cubic SiC (silicon carbide) [F-43m, No. 216], Si-site As impurity at the Lomer edge dislocation with C core, Burgers vector 1/2⟨110⟩, line along ⟨110⟩, glide plane (001), core structure: 5/7 ring, one defect per 12.3 Å of line
functional: HSE06 on r2SCAN geometries
remark: the same calculation in r2SCAN missed its lab check in Si; the crystal between the cell's cores is strongly sheared
segregation energy to the dislocation with EF at VBM + 0.34 eV, sign chosen so that positive means attraction: 0.08 eV
segregation energy to the dislocation with EF at VBM + 2.18 eV, sign chosen so that positive means attraction: 0.08 eV